Cd_Pu in plutonium bromide (PuBr3) in Cmcm, #63 (1/6 substitution) was studied in HSEsol, where its net spin magnetic moment per cell equals 24 μ_B and its highest spin magnetic moment among all atomic sites equals 4.752 μ_B.
Pt_Ti in perovskite YTiO3 in Pnma, #62 (1/8 substitution) was studied in GAM (remark: doubtful: the moment doesn't fit the electron count, so bands are partly filled on this k-mesh), where its net spin magnetic moment per cell equals 5.362 μ_B and its highest spin magnetic moment among all atomic sites equals 0.810 μ_B.
Within OFR2, a neutral F vacancy (site 1 of 2) in LiH2AsOF6 in Imma (44-atom cell) is found to have a net spin magnetic moment per cell of 1 μ_B.
Within GGA-PBEsol, Sb_Te (site 3 of 6) in magnesium beryllium cadmium telluride (Mg2BeCd3Te6) in P3m1, #156 (doped with 4.17% antimony) (remark: doubtful: the moment doesn't fit the electron count, so bands are partly filled on this k-mesh) is found to have a net spin magnetic moment per cell of 0.557 μ_B and a highest spin magnetic moment among all atomic sites of 0.136 μ_B.
Ga substituting for Pb in FrPbF3 in R3c (1 in 6) was studied in r2SCAN+rVV10, where its net spin magnetic moment per cell equals 1 μ_B and its highest spin magnetic moment among all atomic sites equals 0.385 μ_B.
Within HSE06+D3(BJ), I_Se (next to 3 Ti) in TiSn2S2Se4 in P-3m1, #164 (1/16 substitution) (remark: doubtful) is found to have a net spin magnetic moment per cell of 0.500 μ_B and a highest spin magnetic moment among all atomic sites of 0.160 μ_B.
Br_Cl (2-fold site) in potassium manganese chloride (KMnCl3) in I4/mcm, #140 (1/24 substitution) was studied in mBEEF, where its net spin magnetic moment per cell equals 0.000 μ_B and its highest spin magnetic moment among all atomic sites equals 4.543 μ_B.
A substitutional vanadium impurity at the zirconium site in ZrGe2N4 in Cc, #9 (1/4 substitution) was studied in GAM, where its net spin magnetic moment per cell equals 0.999 μ_B and its highest spin magnetic moment among all atomic sites equals 1.028 μ_B.